optB88-vdW//rev-vdW-DF2 run on Al₃Ta(110)-Al surface carrying an atomic N adlayer, slab area 1.4 × 10⁻¹⁴ cm² per cell (remark: not checked against measurements) finished: mean formation energy per adsorbate at 0.7 per nm², against N₂(g) = -0.94 eV, mean formation energy per adsorbate at 2.2 per nm², against N₂(g) = -1.11 eV
r2SCAN+rVV10 run on dimerized Si₀.₅Ge₀.₅(100) (2×1) with one H at each end of every dimer, after O adsorption at an areal density of 13.1 atoms per nm², periodic surface cell, 1.23 nm² in area (remark: a rebuilt layer, which a real surface needn't reach; from a provisional projection; one random arrangement of the alloy) finished: average ICOHP per intact Si–Ge backbond prior to modification, for raised surface Si coordinated to 3 added O = -5.27 eV, ⟨ICOHP⟩ of intact Si–Ge back bonds after modification (lifted surface Si carrying 3 added O) = -5.62 eV
harmonic transition-state theory on optB88-vdW//rev-vdW-DF2 run on conversion of adsorbed NH₃ and adsorbed oxygen into adsorbed NH₂ and adsorbed OH on Mo(321) (remark: the same calculation in rev-vdW-DF2 missed its lab check on barriers; a lower minimum lies just before the saddle) finished: 200 °C forward rate constant per site at unit coverages, log10(k/s⁻¹) = 6.3, 300 °C forward rate constant per site at unit coverages, log10(k/s⁻¹) = 7.3, 400 °C forward rate constant per site at unit coverages, log10(k/s⁻¹) = 8.0
LAK on r2SCAN geometries run on amorphous InGaO_x (In/Ga = 3/1), O atom (bonded to 1 In and 2 Ga; 3.13 Å from the defect) at an O vacancy (charge +2; the missing O was bonded to 2 In and 1 Ga; nearest metals In at 2.5 Å, In at 2.6 Å, Ga at 2.9 Å, Ga at 3.1 Å and In at 3.5 Å) (remark: such values missed their lab check; a learned potential made the glass) finished: ¹⁷O C_Q = 4.66 MHz
ωB97M(2)//PBE0-D3(BJ) run on gas-phase reaction PH2(NHMe) → PH + MeNH2 (remark: not checked against measurements) finished: reaction enthalpy change, ΔH_rxn (298 K) = 211.8 kJ/mol
r2SCAN+rVV10 run on gaseous tetramethyltin (SnMe4), C atom (bonded to 3 H and Sn; one of 4 alike), isolated molecule finished: carbon–hydrogen bond length = 1.09 Å, carbon–tin bond length = 2.15 Å
DFT-PBEsol run on wurtzite-structure AlN containing 12.5 at.% zinc and 4.17 at.% tungsten relative to total cations, cell and ions relaxed to zero stress, single Al₄₀Zn₆W₂N₄₈ SQS cell (remark: the same calculation in HSE06 missed its lab check) finished: calculated bandgap (counting any defect levels) = 0.93 eV
DD-PBE0 on HSE06 geometries run on hexagonal boron nitride, O_N defect, at the measured lattice, charge 0, spin 1/2, about Cs symmetry, nucleus: N with 3 B at 1.43 to 1.46 Å, 3.88 Å from the atom with the most spin, mean of 2 alike finished: ¹⁴N isotropic hyperfine coupling constant = 0.40 MHz, axial part b of the ¹⁴N hyperfine interaction (A∥ = a_iso + 2b) = 0.12 MHz, net unpaired spin inside the atomic Voronoi polyhedron = 0.000 electrons
DFT-PBEsol run on wurtzite AlN with O on 6.25% of the anion sites and compensating vacancies on 2.08% of the cation sites, (0001) film at +1% biaxial strain, Al47N45O3 cell (remark: not checked against measurements) finished: a = 3.145 Å, lattice constant c = 4.940 Å
scalar-relativistic r2SCAN run on Ne–Zr pair (neutral atoms, isolated), lowest-energy electronic state found finished: E_HOMO at R = 0.5 Å = -4.51 eV, E_HOMO at R = 0.6 Å = -2.40 eV, E_HOMO at R = 0.7 Å = -3.32 eV, E_HOMO at R = 0.8 Å = -2.87 eV, E_HOMO at R = 0.9 Å = -3.72 eV, E_HOMO at R = 1 Å = -3.66 eV
PBEsol ΔSCF on r2SCAN+rVV10 geometries run on bare α-Al2O3(0001), surface Al atom (bonded to 3 O, and to O of the adsorbate; 0.1 Å above the adsorbate-free surface's top heavy atom; one of 3 alike) beside intact adsorbed W(CO)6, coverage 0.73 per nm² (remark: its lab check passed, but had no case like this; its calibration, in a metal, may not carry over) finished: Al 2p3/2 binding energy (referenced to the vacuum level of the adsorbate-free surface, calibrated to one measured line) = 78.80 eV
harmonic transition-state theory on r2SCAN+rVV10//rev-vdW-DF2 run on splitting of adsorbed CH into adsorbed carbon and hydrogen atoms on the rhodium (111) surface already carrying 4.0 carbon atoms per square nanometer, slab area 1.01 × 10⁻¹⁴ cm² per cell (remark: the same calculation in rev-vdW-DF2 missed its lab check on clean surfaces' barriers; the slab's lower magnetic state isn't used) finished: log10 of the rate constant of the forward reaction in s⁻¹ at 200 °C = 0.8, log10 of the rate constant of the forward reaction in s⁻¹ at 300 °C = 3.0, log10 of the rate constant of the forward reaction in s⁻¹ at 400 °C = 4.6, log10 of the reverse rate constant in s⁻¹ at 300 °C, per site at unit coverages = 7.9
DFT (r2SCAN) run on amorphous In-Zn oxide (In:Zn = 1:2), O atom (bonded to 2 In and 2 Zn at 2.04 to 2.13 Å) (the higher in coupling of 2 such), defect-free, quenched sample 2 (remark: such values missed their lab check; a learned potential made the glass) finished: ¹⁷O C_Q = 2.85 MHz, asymmetry ηQ of the quadrupole coupling tensor = 0.18
DFT (LDA) run on wurtzite-type GaN with scandium substituted on 29.2% of the cation sites, zero stress, one Ga₃₄Sc₁₄N₄₈ SQS supercell, coherent switching path through the planar layered-hexagonal structure (remark: not checked against measurements) finished: activation barrier for ferroelectric switching = 217.1 meV per formula unit, energy of the switched state referenced to the as-built state, dopants staying on the same sites = 1.2 meV per formula unit
ωB97M-V//r2SCAN+rVV10 run on methylated a-SiO₂ representing SiOCH, with surface densities of 2.8 nm⁻² for Si-CH₃ and 1.4 nm⁻² for OH, 3-hexyne adsorbed, 1.45 nm² of surface per supercell (remark: not checked against measurements; one patch of a glass that a learned potential made; the slab may have a lower form) finished: ΔE_ads for the molecularly adsorbed state (negative = stable) = -0.79 eV
rev-vdW-DF2 run on dissociation of adsorbed WO₂I into WO₂* and I* on Si-terminated t-WSi₂(112) (tetragonal) (remark: this method puts whole depositions too far uphill; the surface itself rearranges) finished: reaction energy for separately adsorbed reactants and products = 0.04 eV
DFT (r2SCAN) run on TaN(001)/a-HfO₂/TaN(001) MIM structure with 4.8 added oxygen atoms per nm², Ta atom (bonded to 2 O at 1.91 to 2.06 Å and 4 N at 2.07 to 2.36 Å; 0.7 Å outside the electrode's outer plane) in a stack (remark: one small model of the interface; the stack has a lower, rebuilt form) finished: ground-state net Bader charge on the tantalum atom = 2.58 e
PBEsol (partly with r2SCAN force constants) + T-matrix and Boltzmann transport run on aluminium antimonide, Sn_Sb defect, net charge -1 per defect, number density 1 x 10^20/cm^3, scattering by free charge carriers excluded (remark: the same calculation in r2SCAN missed its lab check on dopants that give free carriers; the defect's scattering is probably a little low; the change in the bonds probably reaches beyond the atoms calculated) finished: κL reduction at 300 K = 11 %, Δ(1/κ) at 300 K = 3.1 m K/kW
PW6B95-D3(BJ)//ωB97X-D3(BJ) run on gas-phase reaction Mo(cyclo[CH2CHCHCHCHCHCH])(CO)2 + cyclo[NHSiH2NHSiH2] → MoH(cyclo[CH2CHCHCHCHCHCH])(cyclo[NSiH2NHSiH2])(CO)2, second reactant: a molecular model of a silazane ring of two Si; surface modeled: silicon nitride (remark: not checked against measurements; a structure keeps a stray imaginary mode) finished: H(TS) − H(separated reactants) at 298 K on the singlet (S = 0) surface = 8.3 kJ/mol
r2SCAN-D4//ωB97X-D3(BJ) run on gas-phase dissociation AlMe(NEt2) → Al(NEt2) + CH3 (remark: not checked against measurements) finished: bond dissociation energy at 0 K = 1.76 eV
harmonic transition-state theory on RPBE//rev-vdW-DF2 run on conversion of adsorbed CHICO and adsorbed oxygen into adsorbed CICO and adsorbed OH on Ru(0001) (remark: further bonds break past the saddle) finished: 200 °C forward rate constant per site at unit coverages, log10(k/s⁻¹) = -21.6, 300 °C forward rate constant per site at unit coverages, log10(k/s⁻¹) = -15.1, 400 °C forward rate constant per site at unit coverages, log10(k/s⁻¹) = -10.5
HSE06 on r2SCAN geometries run on amorphous In-Ga-Zn oxide (In:Ga:Zn = 10:1:1), In atom (bonded to 6 O; 2.61 Å from the defect) at interstitial H (charge +1; as a hydroxyl; nearest metals Zn at 2.4 Å, In at 2.6 Å, Ga at 2.6 Å, In at 2.7 Å and In at 2.8 Å) (remark: such values missed their lab check, which had only other elements; a learned potential made the glass; the sign means little, as η is near 1) finished: ¹¹⁵In NMR quadrupolar coupling parameter C_Q = -129 MHz
DFT (r2SCAN) run on diffusion of the Ru self-interstitial along the Σ9 (221)[1-10] symmetric tilt grain boundary in CsCl-type RuAl (remark: not checked against measurements; may depend on the cell's width) finished: energy barrier to migration along [11-4] = 2.87 eV, excess migration barrier over bulk for the easiest direction = 0.32 eV, migration barrier in the easiest direction minus the bulk's, plus the segregation energy = -3.72 eV
B2GP-PLYP-D3(BJ)//ωB97X-D3(BJ) run on the gas-phase dissociative electron attachment e⁻ + HfF4(SMe2) → HfF3(SMe2)⁻ (as loosely held pieces) + F (remark: not checked against measurements) finished: thermochemical threshold at 0 K = 6.30 eV
rev-vdW-DF2 run on reaction Me-amd* → CH3NC(CH3)NCH2* + H* on Ru/Si-terminated CsCl-type RuSi(110), Me-amd: N,N'-dimethylacetamidinate finished: TS C···H distance (bond cleavage) = 1.58 Å, abs(ν_imag) at the TS, rigid slab = 844 cm⁻¹, total net Bader charge of the adsorbed species in the TS geometry = -0.80 e, change in forward activation energy on including zero-point energy = -0.16 eV
DFT (r2SCAN) run on beta-gallium sesquioxide in C2/m, W_Ga defect, lowest-energy configuration for each charge state (remark: not checked against measurements) finished: charge-state +3 relaxation volume, Fermi level pinned to the valence band edge = 6.2 Å^3, relaxation volume ΔV_rel of the +3 charge state, Fermi energy at the conduction band edge = 27.9 Å^3, strain derivative of the defect formation energy, dE_f/dε, for biaxial tension in the (001) plane, q = +3, EF at the VBM = -64 meV/%, first derivative of the defect formation energy with respect to tensile strain, [100] uniaxial stress, q = +3, Fermi level pinned at the top of the valence band = 35 meV/%
transition-state theory on r2SCAN+rVV10 run on H-capped silicon (100)-(2×1) surface, one H on each atom of the dimers, MoOF4 adsorbed, 1.18 nm² surface unit cell, gas-phase pressure of 10 Pa (remark: not checked against measurements; an electron probably moves on adsorption) finished: base-10 logarithm of the equilibrium fractional coverage of the intact adsorbate at 250 °C, without reactions = -8.3
r2SCAN+rVV10 run on octafluorocyclobutane adsorbed on bare W(110), intact molecule, surface coverage 0.88 nm^-2 (remark: this method missed its lab check) finished: binding energy to the surface (negative if bound) = -0.41 eV
HSE06 on r2SCAN geometries run on amorphous Ga-Zn oxide (Ga:Zn = 5:1), Ga atom (neighbours O at 1.78, 1.84 and 1.85 Å; H at 1.61 Å; nearest metal Ga at 2.80 Å; 1.61 Å from the defect) at an O vacancy holding two H (charge 0; as two H on metals; the missing O was bonded to 3 Ga; nearest metals Ga at 1.6 Å, Ga at 2.0 Å, Ga at 2.1 Å, Ga at 3.5 Å and Ga at 3.5 Å) (remark: such values missed their lab check; a learned potential made the glass) finished: ⁷¹Ga quadrupole coupling C_Q (eQV_zz/h) = -19.6 MHz, asymmetry ηQ of the quadrupole coupling tensor = 0.28
RPBE run on TiN in Fm-3m, in uniaxial strain normal to (111), lateral lattice held finished: true tensile stress at 1.2% strain = 5.65 GPa, true tensile stress at 3% strain = 13.6 GPa, true tensile stress at 6% strain = 25.6 GPa, true tensile stress at 9% strain = 36.2 GPa, true tensile stress at 12% strain = 45.5 GPa
r2SCAN+rVV10 run on oxygen-deficient m-Hf₀.₅Zr₀.₅O₂, S.G. P21/c, 1.56% of the oxygen sublattice vacant without charge compensation, epitaxially strained to the (111) plane of the polar phase at 0% biaxial strain, in its own lowest-energy orientation, single Hf₁₆Zr₁₆O₆₃ SQS (remark: not checked against measurements; the monoclinic phase is strongly distorted) finished: average clamped static dielectric constant = 24.9, εr,⊥ (static, clamped), long axis ~55° and twofold axis ~55° to the film's normal, normal within its acute angle = 21.2, average ion-clamped dielectric constant ε∞ = 4.88, lowest principal static dielectric constant at constant strain = 16.0, intermediate principal component of the static permittivity tensor (clamped) = 23.1, highest principal static k value at fixed strain = 35.4
optB88-vdW//r2SCAN+rVV10 run on clean C54-TiSi₂(001), full inhibitor layer of acetylacetone (enol) (bound by Hacac → C5H7O2* + H*), 1.57 nm² surface unit cell, packing density 2.6 molecules/nm² (remark: r2SCAN+rVV10 missed its lab check on layers' densities and losses; the slab has a lower form) finished: average energy change of the reaction per molecule = -2.97 eV, ΔE_rxn for re-adsorbing the most weakly bound molecule = -2.97 eV